Task: estimate the G0W0@ωB97X-D3(BJ)//ωB97X-D3(BJ) result for gaseous MgO (name: magnesium monoxide) (remark: not checked against measurements; spin-contaminated).
Answer: electron binding energy of occupied level 2, numbered downward from the highest with degenerate levels taken together 10.3 eV, electron binding energy of occupied level 3, numbered downward from the highest with degenerate levels taken together 11.1 eV, electron binding energy of occupied level 4, numbered downward from the highest with degenerate levels taken together 11.4 eV, electron binding energy of occupied level 5, numbered downward from the highest with degenerate levels taken together 11.8 eV, electron binding energy of occupied level 6, numbered downward from the highest with degenerate levels taken together 12.9 eV and electron binding energy of occupied level 7, numbered downward from the highest with degenerate levels taken together 26.3 eV